DFT results

DFT (r2SCAN) predicts that low-temperature LiGaSi$_2$O$_6$ clinopyroxene has a distance to the convex hull of 12 meV/atom, a cohesive energy E$_c$ of 5.79 eV atom⁻¹ and a density ρ of 3.77 g/cm^3. hybrid DFT (HSE06) predicts that Ca$_{10}$V$_3$O$_{12}$(PO$_4$)$_3$F$_2$ (P$\bar{6}$) has a calculated minimum direct energy gap of 5.54 eV and a calculated band gap including spin-orbit coupling of 5.53 eV.